Computed values

With PBEsol on HSE06 geometries, we obtain for a Nb_Zr-Va_O pair in monoclinic O2Zr (P21/c, No. 14) (Q = -1, S = 1, O site, CN 4, avg. d(O–Zr) = 2.21 Å, ~C1) a spin population summed over all Nb atoms of 1.23 electrons, a spin population summed over all O atoms of 0.47 electrons and a spin population summed over all Zr atoms of 0.31 electrons. With rev-vdW-DF2, we obtain for Rh(cyclo[CCHCHCHCH]) adsorbed on Al/Rh-terminated RhAl(110) precovered with 4.9 AlCl per nm² (1.01 nm² of surface per periodic cell) (remark: an adsorbed state may be short-lived) a minimum bond length from adsorbed-species rhodium to surface aluminum of 2.55 angstrom, a shortest bond from adsorbate Rh to surface Rh of 2.91 angstrom, a minimum bond length from adsorbed-species carbon to surface rhodium of 2.07 angstrom, a maximum Rh–C bond distance in the adsorbate of 2.32 angstrom and a longest intra-adsorbate C-C bond length of 1.46 angstrom. Calculations on a Ga atom (bonded to 4 O; 3.08 Å from the defect) at an O vacancy holding two H (charge 0; as two H on metals; the missing O was bonded to 2 In and 2 Zn; nearest metals In at 2.0 Å, Zn at 2.1 Å, Zn at 2.2 Å, In at 2.9 Å and Ga at 3.1 Å) in amorphous mixed oxide of indium, gallium and zinc in the atomic proportions 1:1:4 with DFT (r2SCAN) (remark: not checked against measurements; a learned potential made the glass; with the core hole its sign may differ) yield an initial-state Ga 1s core-level shift (CLS) from the mean Ga binding energy in the defect-free film of 0.35 eV and an initial-state Ga 1s core-level shift (CLS) from the same atom's binding energy in the pristine structure of 0.40 eV. With hybrid DFT (HSE06), we obtain for interstitial Li in GeAsSe (Pnna) (remark: this charge state isn't settled) a r_min(Li–Se), charge state q = +1 of 2.53 angstrom and a r_min(Li–Se), charge state q = -1 of 2.53 angstrom. Calculations on the reaction of HF2⁻ with Si(CF3)(OH)2-OSiH3 in water that breaks the Si-O bond (cluster model of a low-k film or silane monolayer) (with 3 extra explicit water molecules and 1 M etchant, via an associative route) with PBE0-D3(BJ)/SMD//B3LYP-D4 (remark: this method missed its lab check; in ωB97M-V/SMD it lies below a neighboring minimum, so is no barrier from that side; the vibrations don't confirm a saddle) yield a ΔG(separated reactants → TS2) at 25 °C (H transfer) of 14.9 kJ mol⁻¹. Calculations on an O atom (bonded to 1 Ga and 2 Zn; to 1 Ga and 3 Zn without the defect; 2.50 Å from the defect) at an O vacancy (charge +2; the missing O was bonded to 2 Ga and 1 Zn; nearest metals Ga at 1.9 Å, Zn at 2.2 Å, Zn at 3.3 Å, Zn at 3.5 Å and Zn at 3.5 Å) in a-Ga-Zn-O (cation ratio Ga:Zn = 1:5) with LAK on r²SCAN geometries (remark: such values missed their lab check; a learned potential made the glass; includes a lasting rearrangement of the glass) yield an electric quadrupole coupling constant C_Q of the O-17 nucleus of 5.27 MHz. With HSE06 on r²SCAN+rVV10 geometries, we obtain for P42/nmc tetragonal Hf0.5Zr0.5O2 containing 6.25% tin on the metal sites (on a (111) polar-phase template at +2% epitaxial strain, in its own energetically favored orientation, one Hf15Zr15Sn2O64 quasirandom configuration) (remark: not checked against measurements; the tetragonal cell is distorted, and is tetragonal only on average) a theoretical bandgap (counting any defect levels) of 5.65 eV. Calculations on Cl diffusion along the Σ3 (110) twist grain boundary in bcc Mo with DFT (PBEsol) (remark: the same calculation in r2SCAN missed its lab check) yield a Cl_Mo–V_Mo pair migration barrier along [1-12] of 1.73 eV, a Cl_Mo–V_Mo pair migration barrier along [1-1-1] of 1.41 eV, an E_m of the Cl interstitial/interstitialcy along [1-12] of 1.28 eV and an E_m of the Cl interstitial/interstitialcy along [1-1-1] of 1.33 eV. With LAK on r²SCAN geometries, we obtain for a Zn atom (bonded to 4 O; 3.46 Å from the defect) at an O vacancy (charge 0; the missing O was bonded to 2 Ga and 1 Zn; nearest metals Ga at 1.5 Å, Ga at 1.6 Å, Zn at 2.4 Å, Ga at 3.3 Å and Zn at 3.5 Å) in amorphous mixed oxide of indium, gallium and zinc in the atomic proportions 1:3:6 (remark: such values missed their lab check; a learned potential made the glass) a QCC C_Q for Zn-67 of 26.9 MHz. Calculations on intact adsorbed SiMe3(OH) on amorphous HfO2 with a surface OH density of 6.7 nm⁻² (surface coverage 0.84 nm⁻²) with r²SCAN on r²SCAN+rVV10 geometries (remark: one small patch, and a learned potential made the glass) yield an E_vac(with adsorbate) − E_vac(without adsorbate) of -0.33 eV. With ωB97X-D3(BJ), we obtain for the product complex of the gas-phase ligand exchange Hf(N(CH3)2)4 + AlCl3 → Hf(N(CH3)2)3Cl + Al(N(CH3)2)Cl2 (calculated as a singlet) an Al–N separation for the bond created by the reaction of 1.88 angstrom and an Al-N Mayer bond order (bond formed by the reaction) of 0.75. Calculations on B on C's site near the interface of SiO2 on 4H-SiC(11-20) (2.2 Å into the 4H-SiC from interface 1) with hybrid DFT (HSE06) (remark: one site in one model; one charge is only metastable; includes a wider rearrangement of the stack; this method missed its lab check) yield a position of the +3/+2 charge transition level relative to the valence-band maximum of 4H-SiC of -0.13 eV. Calculations on the band of the Si-O stretch of OH bonded to Si (the higher in wavenumber of 2 such; 3 modes per cell) at the reacting site before the step O-H* + HfCl4 → O-HfCl3* + HCl on (10-10) surface of α-quartz SiO2 bearing 7.6 vicinal silanols per nm² (cell covering 1.3 square nanometres) with r²SCAN+rVV10 yield an average length of the bonds undergoing the stretching vibration of 1.616 angstrom and a k_∥ (Cartesian, interatomic, along the bond) of 28.2 eV/Å². Calculations on polar orthorhombic (Pca21) HfO2 with Nd on 6.25% of the cation sites and compensating vacancies on 1.56% of the O sites ((111) film at +2% biaxial strain, one quasi-random Hf30Nd2O63 cell, uniform polarization reversal through the tetragonal structure) with r²SCAN+rVV10 (remark: not checked against measurements; the tetragonal structure is no minimum here, so the path may pass by others) yield a switching barrier E_b of 61.0 meV per formula unit, a reaction energy of polarization switching, E_final − E_initial, without dopant rearrangement of 29.2 meV per formula unit, a half the switched polarization along c of 43.4 μC/cm2 and an OOP spontaneous polarization of 24.7 μC/cm2. Calculations on the surface reaction SiHCl3* → SiCl3* + H* over CoSi(100) (Co/Si termination) at an iPr-amd coverage of 1.3 per nm² (1.56 nm² cell, iPr-amd: N,N'-diisopropylacetamidinate) with optB88-vdW//rev-vdW-DF2 (remark: the same calculation in rev-vdW-DF2 missed its lab check on clean surfaces' barriers; any barrier to entering the layer is left out) yield a transition-state energy relative to the gas-phase reactant of -0.09 eV. With HISS, we obtain for the B_Be defect in α-BeO (net magnetization 1 μB (q = -2), 0 μB (q = -3), metastable geometry for q = -2) (remark: one charge is never the lowest (negative U); such values missed their lab check) a vertical optical ionization energy, electron to the conduction band, initial charge state -3 of 4.78 eV and a vertical emission energy for radiative hole capture at charge state -3 of 6.07 eV.